{"compound": "Sr2P2O7", "space_group": "C2/m, monoclinic", "system": "+3.38% shear strain between [001] and [010]", "method": "r²SCAN+D4", "strain-induced change in total energy [meV/atom]": 1.524, "τ [GPa]": 0.996}
{"compound": "MgZrIrIn", "space_group": "F-43m, cubic", "system": "-3% uniaxial strain along [110]", "method": "TM", "strain-induced change in total energy [meV/atom]": 7.324, "applied uniaxial stress (σ > 0 for tension) [GPa]": -4.238}
{"compound": "KGaSnS4", "space_group": "I-4, tetragonal", "system": "-1.5% biaxial strain in the (001) plane", "method": "rev-vdW-DF2", "strain-induced change in total energy [meV/atom]": 1.609, "average in-plane stress (tensile positive) [GPa]": -0.613}
{"compound": "δ-Pd2Al3", "system": "+2% biaxial strain in the (11-20) plane", "method": "SCAN", "remark": "doubtful", "strain-induced change in total energy [meV/atom]": 9.908}
{"compound": "Mg3V2O8", "space_group": "Cmce, orthorhombic", "system": "+1% biaxial strain in the (100) plane", "method": "DFT-PBEsol", "strain-induced change in total energy [meV/atom]": 1.624, "average in-plane stress (tensile positive) [GPa]": 2.344}
{"compound": "rock-salt ZnO", "space_group": "Fm-3m, cubic", "system": "-0.75% biaxial strain in the (110) plane", "method": "PET-OMAD-S (machine-learned potential)", "strain-induced change in total energy [meV/atom]": 1.046, "average in-plane stress (tensile positive) [GPa]": -2.304}
{"compound": "CdZn2S2Se", "space_group": "C222, orthorhombic", "system": "+1.5% biaxial strain in the (001) plane, other dimensions held", "method": "PET-MAD-S 1.6 (machine-learned potential)", "strain-induced change in total energy [meV/atom]": 4.282, "average in-plane stress (tensile positive) [GPa]": 2.200}
{"compound": "anatase TiO2", "space_group": "I41/amd", "system": "-1% biaxial strain in the (100) plane", "method": "DFT-PBEsol", "strain-induced change in total energy [meV/atom]": 2.378, "average in-plane stress (tensile positive) [GPa]": -3.180}
{"compound": "SnGe3", "space_group": "R-3m, rhombohedral", "system": "+3% uniaxial strain along [11-20], other dimensions held", "method": "GFN1-xTB (tight binding)", "strain-induced change in total energy [meV/atom]": 6.899, "applied uniaxial stress (σ > 0 for tension) [GPa]": 2.655}
{"compound": "ZnTe", "space_group": "F-43m", "system": "-1.5% biaxial strain in the (001) plane", "method": "PET-MAD-S 1.6 (machine-learned potential)", "strain-induced change in total energy [meV/atom]": 2.729, "average in-plane stress (tensile positive) [GPa]": -1.009}
{"compound": "GaBP2", "space_group": "R3m", "system": "+1.5% biaxial strain in the (10-10) plane, other dimensions held", "method": "DFT (LDA)", "strain-induced change in total energy [meV/atom]": 6.285, "average in-plane stress (tensile positive) [GPa]": 4.332}
{"compound": "CsAgMgTe2", "space_group": "I-4m2, tetragonal", "system": "+3% uniaxial strain along [100], other dimensions held", "method": "r²SCAN+rVV10", "strain-induced change in total energy [meV/atom]": 4.603, "applied uniaxial stress (σ > 0 for tension) [GPa]": 1.484}
{"compound": "MgZnO2", "space_group": "I41/amd", "system": "-1.6% uniaxial strain along [001]", "method": "rigid-ion Morse (force field)", "strain-induced change in total energy [meV/atom]": 2.021, "applied uniaxial stress (σ > 0 for tension) [GPa]": -4.498}
{"compound": "MgCd7SSe7", "space_group": "P3m1, trigonal", "system": "-1.5% biaxial strain in the (0001) plane", "method": "DFT (LDA)", "strain-induced change in total energy [meV/atom]": 3.714, "average in-plane stress (tensile positive) [GPa]": -1.382}
{"compound": "Al5BN6", "space_group": "P31m, trigonal", "system": "+2% uniaxial strain along [0001]", "method": "DFT (r2SCAN)", "strain-induced change in total energy [meV/atom]": 4.397, "applied uniaxial stress (σ > 0 for tension) [GPa]": 7.709}
{"compound": "Ca2SSe", "space_group": "R-3m", "system": "-1.5% biaxial strain in the (0001) plane", "method": "PET-OMAD-S (machine-learned potential)", "strain-induced change in total energy [meV/atom]": 3.428, "average in-plane stress (tensile positive) [GPa]": -1.568}
{"compound": "LiSr2AgO4", "space_group": "P4/mmm, tetragonal", "system": "-3% uniaxial strain along [001]", "method": "DFT-PBEsol", "strain-induced change in total energy [meV/atom]": 6.640, "applied uniaxial stress (σ > 0 for tension) [GPa]": -5.008}
{"compound": "RbCdSbBr3Cl3", "space_group": "P1", "system": "-1.6% uniaxial strain along [100]", "method": "DFT-PBEsol", "strain-induced change in total energy [meV/atom]": 0.331, "applied uniaxial stress (σ > 0 for tension) [GPa]": -0.195}
{"compound": "Al3P2As", "space_group": "I-4m2, tetragonal", "system": "+0.5% biaxial strain in the (001) plane", "method": "DFT (LDA)", "strain-induced change in total energy [meV/atom]": 0.403, "average in-plane stress (tensile positive) [GPa]": 0.607}
{"compound": "RuNiAgAl2", "space_group": "I4mm, tetragonal", "system": "+2.25% biaxial strain in the (001) plane, other dimensions held", "method": "r²SCAN+rVV10", "strain-induced change in total energy [meV/atom]": 15.82, "average in-plane stress (tensile positive) [GPa]": 7.941}
{"compound": "InB4NAs4", "space_group": "R3m, rhombohedral", "system": "+2.4% biaxial strain in the (10-10) plane", "method": "GFN1-xTB (tight binding)", "strain-induced change in total energy [meV/atom]": 14.26, "average in-plane stress (tensile positive) [GPa]": 6.693}
{"compound": "CaO3", "space_group": "Aea2", "system": "+1.5% biaxial strain in the (001) plane, other dimensions held", "method": "SevenNet-0 (machine-learned potential)", "strain-induced change in total energy [meV/atom]": 2.953, "average in-plane stress (tensile positive) [GPa]": 2.386}
{"compound": "Na2Pb2S3", "space_group": "C2/m", "system": "-0.75% uniaxial strain along [001]", "method": "PET-OMAD-S (machine-learned potential)", "strain-induced change in total energy [meV/atom]": 0.163, "applied uniaxial stress (σ > 0 for tension) [GPa]": -0.273}
{"compound": "CaIn2PbBr6", "space_group": "R3, rhombohedral", "system": "+3% uniaxial strain along [0001], other dimensions held", "method": "SevenNet-0 (machine-learned potential)", "strain-induced change in total energy [meV/atom]": 1.440, "applied uniaxial stress (σ > 0 for tension) [GPa]": 0.391}